{"formula": "RbBeF3", "sg": "P212121", "case": "neutral F vacancy (site 1 of 3), 40-atom cell, from the pure elements", "xc": "GGA-PBEsol", "formation energy [eV]": 6.90}
{"formula": "trigonal Al3 As1 N2", "sg": "P3m1", "case": "neutral vacancy on the Al sublattice (site 6 of 6), relative to the pure elements, supercell of 36 atoms", "xc": "rev-vdW-DF2", "remark": "doubtful: it includes the strain energy of another functional's geometry", "formation energy [eV]": 1.41}
{"formula": "Cd5Hg2Se7", "sg": "P1", "case": "neutral Hg interstitial, 28-atom cell, from the pure elements", "xc": "WC", "remark": "doubtful: it includes the strain energy of another functional's geometry", "formation energy [eV]": 1.70}
{"formula": "orthorhombic Co13 V3", "sg": "Amm2", "case": "neutral interstitial H atom, 32-atom supercell, V-rich conditions", "xc": "GGA-PBEsol", "remark": "doubtful", "formation energy [eV]": -0.20}
{"formula": "tetragonal Ga1 Hf1 Rh2", "sg": "I4/mmm", "case": "neutral vacancy on the Ga sublattice, relative to the pure elements, supercell of 32 atoms", "xc": "r²SCAN", "formation energy [eV]": 2.72}
{"formula": "monoclinic Co3 Fe3 Ni9 Pd1", "sg": "Pm", "case": "neutral Fe antisite on the Ni site (site 6 of 9), relative to the pure elements, supercell of 32 atoms", "xc": "BEEF-vdW", "remark": "doubtful: it includes the strain energy of another functional's geometry", "formation energy [eV]": 0.11}
{"formula": "rhombohedral Cd1 Se1 Te1 Zn1", "sg": "R3m", "case": "neutral Zn antisite on the Te site, relative to the pure elements, supercell of 28 atoms", "xc": "r²SCAN", "formation energy [eV]": 2.36}
{"formula": "hexagonal C2 Ge1 Nb4 Sb1", "sg": "P6̄m2", "case": "neutral vacancy on the Nb sublattice (site 1 of 2), relative to the pure elements, supercell of 32 atoms", "xc": "r²SCAN", "remark": "doubtful", "formation energy [eV]": 2.47}
{"formula": "triclinic Ga4 In4 S1 Se7", "sg": "P1", "case": "neutral vacancy on the Se sublattice (site 7 of 7), relative to the pure elements, supercell of 32 atoms", "xc": "HSE06+D3(BJ)", "remark": "doubtful: it includes the strain energy of another functional's geometry", "formation energy [eV]": 2.67}
{"formula": "NbMo6", "sg": "R-3", "case": "neutral Mo-on-Nb antisite, 35-atom cell, Nb-rich", "xc": "HSE", "remark": "doubtful: it includes the strain energy of another functional's geometry", "formation energy [eV]": 0.38}
{"formula": "rhombohedral Cu2 Ni1 Sr1", "sg": "R3m", "case": "neutral vacancy on the Ni sublattice, relative to the pure elements, supercell of 32 atoms", "xc": "GGA-PBEsol", "formation energy [eV]": 0.63}
{"formula": "Y2Rh3PdIn2", "sg": "P3m1", "case": "neutral In-on-Pd antisite, 32-atom cell, from the pure elements", "xc": "GGA-PBEsol", "formation energy [eV]": 0.48}